First-principles data

F6H3InTl2 [C2/m] / HSE06 (remark: doubtful: it includes the strain energy of another functional's geometry) / excess enthalpy over a mechanical mixture of R-3m TlHF2 and R-3m InHF2: -0.158 meV per atom